Computed values

a-InGaZnO4 (cooling rate 270 K/ps), In atom (bonded to 4 O and 1 H; to 5 O without the defect; 1.94 Å from the defect) at an O vacancy holding one H (charge +1; as H on metal; the missing O was bonded to 2 In and 1 Ga; nearest metals Ga at 1.5 Å, In at 2.2 Å, In at 2.7 Å, Ga at 3.5 Å and Ga at 3.6 Å); HSE06 on r2SCAN geometries (remark: such values missed their lab check, which had only other elements; a learned potential made the glass); quadrupole coupling constant C_Q of ¹¹⁵In: -129 MHz